When the gas-phase reaction NiCl2 + CH3SH → Ni(CH3S)Cl + HCl is calculated with ωB97X-D3(BJ), the Ni-S distance (new bond, first product) is 2.10 angstrom, the first-product Mayer bond order for the newly created Ni–S bond is 1.25, the charge on Ni in the first product from Hirshfeld population analysis is 0.35 e, the length of the newly formed H–Cl bond in the second product is 1.28 angstrom and the MBO of the newly formed H–Cl bond in product 2 is 0.99.